Sc₈CoGa₃ in #186 by r2SCAN → ω_p 0.76 eV, root-mean-square Fermi velocity 2.03 ×10⁵ m/s, bulk resistivity × electron mean free path 198 ×10⁻¹⁶ Ω m², minimum unscreened plasma frequency 0.59 eV, largest principal value of ω_p 0.83 eV, resistivity × MFP along the best axis 177 ×10⁻¹⁶ Ω m²
Fe₂CoNi₃ in #65 by r2SCAN → ω_p 6.54 eV, root-mean-square Fermi velocity 5.99 ×10⁵ m/s, bulk resistivity × electron mean free path 9.26 ×10⁻¹⁶ Ω m², minimum unscreened plasma frequency 6.45 eV, largest principal value of ω_p 6.63 eV, resistivity × MFP along the best axis 8.56 ×10⁻¹⁶ Ω m²
HfTi₂Rh in #71 by r2SCAN → ω_p 3.69 eV, root-mean-square Fermi velocity 3.38 ×10⁵ m/s, bulk resistivity × electron mean free path 13.4 ×10⁻¹⁶ Ω m², minimum unscreened plasma frequency 2.46 eV, largest principal value of ω_p 4.67 eV, resistivity × MFP along the best axis 8.48 ×10⁻¹⁶ Ω m²
CaTiPt in #129 by r2SCAN → ω_p 3.44 eV, root-mean-square Fermi velocity 3.63 ×10⁵ m/s, bulk resistivity × electron mean free path 16.2 ×10⁻¹⁶ Ω m², minimum unscreened plasma frequency 1.99 eV, largest principal value of ω_p 3.98 eV, resistivity × MFP along the best axis 12.0 ×10⁻¹⁶ Ω m²
Zr2TaZn6 in P6/mmm by r2SCAN → ω_p 3.49 eV, root-mean-square Fermi velocity 3.29 ×10⁵ m/s, bulk resistivity × electron mean free path 14.4 ×10⁻¹⁶ Ω m², minimum unscreened plasma frequency 2.98 eV, largest principal value of ω_p 4.32 eV, resistivity × MFP along the best axis 9.47 ×10⁻¹⁶ Ω m²
Rh₂FeSi in #139 by r2SCAN → ω_p 5.39 eV, root-mean-square Fermi velocity 7.36 ×10⁵ m/s, bulk resistivity × electron mean free path 14.0 ×10⁻¹⁶ Ω m², minimum unscreened plasma frequency 4.46 eV, largest principal value of ω_p 6.87 eV, resistivity × MFP along the best axis 8.72 ×10⁻¹⁶ Ω m²
Ti₄Co₃Cu in #47 by r2SCAN → ω_p 3.95 eV, root-mean-square Fermi velocity 3.86 ×10⁵ m/s, bulk resistivity × electron mean free path 13.2 ×10⁻¹⁶ Ω m², minimum unscreened plasma frequency 3.74 eV, largest principal value of ω_p 4.22 eV, resistivity × MFP along the best axis 11.0 ×10⁻¹⁶ Ω m²
Sc₄W₂Ga₃C₃ in #15 by r2SCAN → ω_p 3.10 eV, root-mean-square Fermi velocity 3.98 ×10⁵ m/s, bulk resistivity × electron mean free path 21.5 ×10⁻¹⁶ Ω m², minimum unscreened plasma frequency 1.79 eV, largest principal value of ω_p 3.59 eV, resistivity × MFP along the best axis 16.6 ×10⁻¹⁶ Ω m²
Eu₂Sn₃O₈ in #12 by r2SCAN → ω_p 0.75 eV, root-mean-square Fermi velocity 0.76 ×10⁵ m/s, bulk resistivity × electron mean free path 119 ×10⁻¹⁶ Ω m², minimum unscreened plasma frequency 0.58 eV, largest principal value of ω_p 0.91 eV, resistivity × MFP along the best axis 82.6 ×10⁻¹⁶ Ω m²
ScAl₃Ge₃ in #148 by r2SCAN → ω_p 2.13 eV, root-mean-square Fermi velocity 4.70 ×10⁵ m/s, bulk resistivity × electron mean free path 57.2 ×10⁻¹⁶ Ω m², minimum unscreened plasma frequency 1.83 eV, largest principal value of ω_p 2.26 eV, resistivity × MFP along the best axis 49.2 ×10⁻¹⁶ Ω m²
CaRuIrGa₂ in #129 by r2SCAN → ω_p 4.11 eV, root-mean-square Fermi velocity 5.21 ×10⁵ m/s, bulk resistivity × electron mean free path 16.0 ×10⁻¹⁶ Ω m², minimum unscreened plasma frequency 3.12 eV, largest principal value of ω_p 4.52 eV, resistivity × MFP along the best axis 12.8 ×10⁻¹⁶ Ω m²
Mg₆ZnIn₂ in #136 by r2SCAN → ω_p 6.58 eV, root-mean-square Fermi velocity 9.48 ×10⁵ m/s, bulk resistivity × electron mean free path 11.5 ×10⁻¹⁶ Ω m², minimum unscreened plasma frequency 6.50 eV, largest principal value of ω_p 6.73 eV, resistivity × MFP along the best axis 11.3 ×10⁻¹⁶ Ω m²
Sc₅Ga₂Sb in #140 by r2SCAN → ω_p 2.05 eV, root-mean-square Fermi velocity 2.05 ×10⁵ m/s, bulk resistivity × electron mean free path 27.2 ×10⁻¹⁶ Ω m², spin polarization of the current 39 %
Rb₂Au₂Pb in #15 by r2SCAN → ω_p 1.94 eV, root-mean-square Fermi velocity 4.87 ×10⁵ m/s, bulk resistivity × electron mean free path 66.1 ×10⁻¹⁶ Ω m², minimum unscreened plasma frequency 1.66 eV, largest principal value of ω_p 2.33 eV, resistivity × MFP along the best axis 50.7 ×10⁻¹⁶ Ω m²
AgGa₂Sn in #15 by r2SCAN → ω_p 6.99 eV, root-mean-square Fermi velocity 10.5 ×10⁵ m/s, bulk resistivity × electron mean free path 11.2 ×10⁻¹⁶ Ω m², minimum unscreened plasma frequency 5.08 eV, largest principal value of ω_p 7.97 eV, resistivity × MFP along the best axis 8.65 ×10⁻¹⁶ Ω m²
Mg₈Pd in #139 by r2SCAN → ω_p 5.78 eV, root-mean-square Fermi velocity 9.53 ×10⁵ m/s, bulk resistivity × electron mean free path 15.4 ×10⁻¹⁶ Ω m², minimum unscreened plasma frequency 5.40 eV, largest principal value of ω_p 5.96 eV, resistivity × MFP along the best axis 15.1 ×10⁻¹⁶ Ω m²